DFT results

the reaction Al(C2H5)3* → Al(C2H5)2* + C2H5* on Al/Ni-terminated NiAl(110) precovered with 3.0 Me-amd per nm² (1.64 nm² cell, Me-amd: N,N'-dimethylacetamidinate) was studied in RPBE//rev-vdW-DF2 (remark: the barrier may be too high, as the path starts above the reactants' lowest state; the reactant is unbound in this method, so this means little), where its activation energy (Ea) relative to the adsorbed reactant state equals 4.67 eV.

Within rev-vdW-DF2, the decomposition of CCHCHCHCC* into CCCHCHCC* and H* over Si/Ti-terminated TiSi2(131) in the C54 phase (lattice constants ordered a < b < c) (remark: this method missed its lab check; the surface itself rearranges; a much lower path may exist) is found to have an activation energy (Ea) relative to the adsorbed reactant state of 1.45 eV.

Within r2SCAN+rVV10//rev-vdW-DF2, the reaction Mo(CH2CHCH2)Cp(CO)2* → MoCp(CO)2* + CH2CHCH2* on Mo(321) precovered with 6.6 CO per nm² (in-plane cell area 1.67 nm²) (remark: the same calculation in rev-vdW-DF2 missed its lab check on clean surfaces' barriers; an adsorbate's ring lies on the surface, and has nearly left its metal; the barrier may be far too high, as the path may not begin at the reactant's lowest pose; the saddle is mainly another motion than the bond's breaking) is found to have an activation energy (Ea) relative to the adsorbed reactant state of 0.48 eV.

the splitting of I2* into 2 I* on NiSi(111) terminated by both Ni and Si, with O precoverage of 13.0 per nm² (in-plane cell area 1.16 nm²) was studied in rev-vdW-DF2 (remark: this method missed its lab check on clean surfaces' barriers; the surface itself rearranges; the layer rearranges into a lower form than its reference; an adsorbed state may be short-lived; the layer has a lower arrangement that the search missed; counts from the reactant's rearranged layer; the top may be too high, as its layer is in a higher form than the reactant's; may include a further rebuilding of the surface; only an estimate, as no saddle converged), where its activation energy (Ea) relative to the adsorbed reactant state equals 0.19 eV.

Si(CH3)3(OC(CH3)(CHC(CH3)(O)))* → acac* + Si(CH3)3* on Pt(111) (acac: acetylacetonate) was studied in RPBE//rev-vdW-DF2 (remark: the reactant is unbound in this method, so this means little), where its activation energy (Ea) relative to the adsorbed reactant state equals 1.71 eV.

Within optB88-vdW//rev-vdW-DF2, RuH(PF3)4(ads) → Ru(PF3)4(ads) + H(ads) on the Ru(0001) surface (remark: the same calculation in rev-vdW-DF2 missed its lab check; a bond is so stretched that an adsorbate may be little more than its pieces) is found to have an activation energy (Ea) relative to the adsorbed reactant state of 0.07 eV.

Within optB88-vdW//rev-vdW-DF2, the dissociation of Al(N(CH3)2)F* into Al(N(CH3)2)* and F* on Al/Ru-terminated RuAl(110) (remark: the same calculation in rev-vdW-DF2 missed its lab check; the top lies below the separated reactants or products) is found to have an activation energy (Ea) relative to the adsorbed reactant state of 0.92 eV.

Within RPBE//rev-vdW-DF2, HI_ads → H_ads + I_ads on Ti5Si3(0001), Si/Ti-terminated (remark: the program warned about an electronic state; the saddle is mainly another motion than the bond's breaking) is found to have an activation energy (Ea) relative to the adsorbed reactant state of 0.05 eV and an ETS − E(gas-phase reactant) of -0.19 eV.

Within RPBE//rev-vdW-DF2, the reaction Nb(CH3)3Cl2* → Nb(CH2)(CH3)2Cl2* + H* on Si-terminated NbSi2(10-12) precovered with 6.5 CH3 per nm² (1.53 nm² cell) (remark: the surface itself rearranges; the barrier may be far too high, as the path may not begin at the reactant's lowest pose; the saddle has no imaginary mode on a rigid slab; the layer rearranges into a higher form than its reference, and a lower one may exist; may include a further rebuilding of the surface; the reactant is unbound in this method, so this means little) is found to have an activation energy (Ea) relative to the adsorbed reactant state of 3.24 eV.

the reaction Al(C2H5)2(acac)* → Al(C2H5)(acac)* + C2H5* on Al/Cu-terminated η2-CuAl(001) (axes b < c < a) (acac: acetylacetonate) was studied in RPBE//rev-vdW-DF2 (remark: the saddle has no imaginary mode on a rigid slab), where its activation energy (Ea) relative to the adsorbed reactant state equals 0.76 eV and its ETS − E(gas-phase reactant) equals 0.47 eV.

the surface reaction AlCl3(a) → AlCl2(a) + Cl(a) on the Al termination of Al3Ta(110) in the presence of 17.2 preadsorbed Al atoms per nm² (in-plane cell area 1.4 nm²) was studied in RPBE//rev-vdW-DF2 (remark: the saddle has no imaginary mode on a rigid slab), where its activation energy (Ea) relative to the adsorbed reactant state equals 0.26 eV, its ETS − E(gas-phase reactant) equals -0.18 eV and its difference in gas-referenced transition-state energy between the covered and clean surfaces (covered − clean) equals 0.83 eV.

Within rev-vdW-DF2, the reaction OCFO* → CFO* + O* on Cu(111) (remark: this method missed its lab check) is found to have an activation energy (Ea) relative to the adsorbed reactant state of 1.93 eV.

Within RPBE//rev-vdW-DF2, cyclo[C(CCH2)CHCHCHCH]_ads → cyclo[C(CCH2)CCHCHCH]_ads + H_ads at the Co/Si-terminated CoSi2(110) surface is found to have an activation energy (Ea) relative to the adsorbed reactant state of 0.48 eV and an ETS − E(gas-phase reactant) of -0.75 eV.

Within RPBE//rev-vdW-DF2, the reaction Al(N(CH3)2)2(Me-amd)* → Al(N(CH3)2)(Me-amd)* + N(CH3)2* on Al-terminated Ni2Al3(10-11) (Me-amd: N,N'-dimethylacetamidinate) (remark: the barrier may be far too high, as the path may not begin at the reactant's lowest pose) is found to have an activation energy (Ea) relative to the adsorbed reactant state of 0.32 eV and an ETS − E(gas-phase reactant) of -0.45 eV.

the conversion of Ir(acac)(CO)2* to co-adsorbed Ir(CO)2* and acac* on Ir(111) covered beforehand with 5.6 NH per nm² (1.61 nm² cell, acac: acetylacetonate) was studied in optB88-vdW//rev-vdW-DF2 (remark: the same calculation in rev-vdW-DF2 missed its lab check on clean surfaces' barriers; the layer has a lower arrangement that the search missed; the barrier may be far too high, as the path may not begin at the reactant's lowest pose; the layer rearranges into a higher form than its reference, and a lower one may exist; the search may have missed a lower arrangement of the layer; DFT didn't follow the whole path), where its activation energy (Ea) relative to the adsorbed reactant state equals 1.96 eV, its ETS − E(gas-phase reactant) equals -0.50 eV and its difference in gas-referenced transition-state energy between the covered and clean surfaces (covered − clean) equals 1.29 eV.

the reaction cyclo[CCHCH2CHCHCHCHCH]* → cyclo[CCCH2CHCHCHCHCH]* + H* on Rh(100) was studied in r2SCAN+rVV10//rev-vdW-DF2 (remark: the same calculation in rev-vdW-DF2 missed its lab check), where its activation energy (Ea) relative to the adsorbed reactant state equals 0.47 eV.

Within rev-vdW-DF2, the reaction Rh(CH2CHCH2)(CO)2* → Rh(CH2CHCH)(CO)2* + H* on Si-terminated MnP-type RhSi(011) (axes b < a < c) precovered with 12.6 Si per nm² (1.58 nm² cell) (remark: this method missed its lab check on clean surfaces' barriers; an adsorbed state may be short-lived; the surface itself rearranges; the search may have missed a lower arrangement of the layer) is found to have an activation energy (Ea) relative to the adsorbed reactant state of 1.23 eV.

Within RPBE//rev-vdW-DF2, the Al–I bond-breaking step Al[MeC(NMe)2]I2* → Al[MeC(NMe)2]I* + I* on IrAl(110) (mixed Al/Ir termination) (Me-amd: N,N'-dimethylacetamidinate) (remark: an adsorbate has partly split; the barrier may be too low, as DFT didn't follow the whole path) is found to have an activation energy (Ea) relative to the adsorbed reactant state of 0.12 eV.

dissociation of adsorbed Ni(CH2CHCH2)2 into Ni(CH2CHCH2)(CH2CHCH)* and H* on Si-terminated NiSi2(111) bearing 5.2 CH2CHCH2 per nm² (in-plane cell area 1.15 nm²) was studied in r2SCAN+rVV10//rev-vdW-DF2 (remark: the same calculation in rev-vdW-DF2 missed its lab check on clean surfaces' barriers; the surface itself rearranges; it may split as it lands; the layer has a lower arrangement that the search missed; the layer rearranges into a higher form than its reference, and a lower one may exist; the search may have missed a lower arrangement of the layer), where its activation energy (Ea) relative to the adsorbed reactant state equals 1.63 eV.

the reaction Hf(NH2)Cp2* → HfCp2(NH)* + H* on Hf/N-terminated HfN(100) was studied in r2SCAN+rVV10//rev-vdW-DF2 (remark: the same calculation in rev-vdW-DF2 missed its lab check), where its activation energy (Ea) relative to the adsorbed reactant state equals 1.12 eV.

the reaction Cu(hfac)(vtms)* → Cu(CF3C(O)CC(CF3)O)(vtms)* + H* on Al-terminated θ-CuAl2(001) precovered with 1.6 CH3CH(CH2)CH3 per nm² (1.83 nm² cell, hfac: hexafluoroacetylacetonate, vtms: vinyltrimethylsilane, SiC5H12) was studied in rev-vdW-DF2 (remark: this method missed its lab check on clean surfaces' barriers; the layer has a lower arrangement that the search missed), where its activation energy (Ea) relative to the adsorbed reactant state equals 2.41 eV and its ETS − E(gas-phase reactant) equals -1.19 eV.

Within r2SCAN+rVV10//rev-vdW-DF2, the surface step SiH3CH3* → CH3* + SiH3* on Si-terminated tetragonal MoSi2(112) with a preadsorbed Si coverage of 16.9 nm⁻² (in-plane cell area 1.24 nm²) (remark: the same calculation in rev-vdW-DF2 missed its lab check on clean surfaces' barriers; the surface itself rearranges; the layer rearranges into a lower form than its reference; the layer has a lower arrangement that the search missed; counts from the reactant's rearranged layer; the top may be too high, as its layer is in a higher form than the reactant's) is found to have an activation energy (Ea) relative to the adsorbed reactant state of 1.46 eV.

the reaction Zr(CH3)Cp2* → ZrCp2* + CH3* on Si-terminated ZrSi2(021) (axes c < a < b) was studied in optB88-vdW//rev-vdW-DF2 (remark: the same calculation in rev-vdW-DF2 missed its lab check), where its activation energy (Ea) relative to the adsorbed reactant state equals 0.55 eV.

the reaction ZrCpCl2* → ZrCl2* + (Cp)* on Al-terminated D023-ZrAl3(110) was studied in optB88-vdW//rev-vdW-DF2 (remark: the same calculation in rev-vdW-DF2 missed its lab check; only an estimate, as no saddle converged), where its activation energy (Ea) relative to the adsorbed reactant state equals 1.60 eV.